First-principles data

At the DFT-LDA level, SnO in #216 shows an energy relative to the Cmc21 phase of 402.1 meV atom⁻¹.